{"formula": "Bi2SnHf6", "sg": "P-62c", "xc": "GGA-PBEsol", "transverse acoustic velocity v_T in polycrystalline form [km s⁻¹]": 1.375, "Θ_D (elastic) [K]": 164.7}
{"formula": "InB2Al4N7", "sg": "R3m", "xc": "GGA-PBEsol", "hole conductivity effective mass (directional harmonic mean) [m_0]": 0.718}
{"formula": "Al4Ga2N3As3", "sg": "P3m1", "case": "uniaxial [1-100] strain of +0.8%", "xc": "GGA-PBEsol", "density of states N(E) averaged over approximately E_F ± 0.4 eV [states/eV per atom]": 0.105, "elastic strain energy [meV per atom]": 0.325, "uniaxial tensile stress (negative in compression) [GPa]": 0.846}
{"formula": "NbZrCN", "sg": "Pmma", "case": "(001) plane strained biaxially by +1%, remaining dimensions unchanged", "xc": "HSE", "calculated E_gap [eV]": 0.00}
{"formula": "V2LuO6", "sg": "C2/m", "xc": "HSE", "calculated E_gap [eV]": 0.00}
{"formula": "Al5GaN5Sb", "sg": "P3m1", "case": "biaxially strained by +2.25% in the (0001) plane", "xc": "vdW-DF2", "calculated E_gap [eV]": 0.00}
{"formula": "Ni6LuSe8", "sg": "Fm-3m", "xc": "PET-OMat-S (machine-learned potential)", "Hill-averaged shear modulus G_H [GPa]": 15.32, "E_VRH [GPa]": 42.87, "elastic constant C11 [GPa]": 91.13, "elastic constant C12 [GPa]": 60.14, "elastic constant C44 [GPa]": 15.21, "Poisson's ratio ν_H in the Hill approximation": 0.399}
{"formula": "AlPdSr", "sg": "P-62m", "xc": "PET-OMat-S (machine-learned potential)", "formation energy per atom [eV per atom]": -0.57}